G0W0 from r2SCAN (with r2SCAN's spin-orbit coupling added) predicts that CsRb2AuF4 (P-3m1) has a theoretical direct bandgap Eg,dir (G0W0 with SOC) of 6.93 eV and a theoretical G₀W₀+SOC gap difference Eg(direct) − Eg(fundamental) of 0.54 eV. G0W0 from r2SCAN (with r2SCAN's spin-orbit coupling added) predicts that S10 Se2 (Pnnm, No. 58) has a theoretical direct bandgap Eg,dir (G0W0 with SOC) of 3.62 eV and a theoretical G₀W₀+SOC gap difference Eg(direct) − Eg(fundamental) of 0.20 eV. G0W0 from r2SCAN (with r2SCAN's spin-orbit coupling added) predicts that LiZn2AlS4 (I-42m) has a theoretical direct bandgap Eg,dir (G0W0 with SOC) of 4.73 eV and a theoretical G₀W₀+SOC gap difference Eg(direct) − Eg(fundamental) of 0.00 eV. G0W0 from r2SCAN (with r2SCAN's spin-orbit coupling added) predicts that potassium hexafluorostannate(IV) (P-3m1, No. 164) has a theoretical direct bandgap Eg,dir (G0W0 with SOC) of 10.41 eV and a theoretical G₀W₀+SOC gap difference Eg(direct) − Eg(fundamental) of 0.00 eV. G0W0 from r2SCAN (with r2SCAN's spin-orbit coupling added) gives rubidium lead tribromide (Cmcm, No. 63) a theoretical direct bandgap Eg,dir (G0W0 with SOC) of 3.90 eV and a theoretical G₀W₀+SOC gap difference Eg(direct) − Eg(fundamental) of 0.08 eV. G0W0 from r2SCAN (with r2SCAN's spin-orbit coupling added) gives Ge1 Hg2 Se4 (I-4, No. 82) a theoretical direct bandgap Eg,dir (G0W0 with SOC) of 1.24 eV and a theoretical G₀W₀+SOC gap difference Eg(direct) − Eg(fundamental) of 0.00 eV. G0W0 from r2SCAN (with r2SCAN's spin-orbit coupling added) gives Mo1 P4 Si2 (P6_3/mmc, No. 194) a theoretical direct bandgap Eg,dir (G0W0 with SOC) of 1.15 eV and a theoretical G₀W₀+SOC gap difference Eg(direct) − Eg(fundamental) of 0.00 eV. G0W0 from r2SCAN (with r2SCAN's spin-orbit coupling added) gives Cs2SeBr6 (Fm-3m) a theoretical direct bandgap Eg,dir (G0W0 with SOC) of 3.38 eV and a theoretical G₀W₀+SOC gap difference Eg(direct) − Eg(fundamental) of 0.22 eV.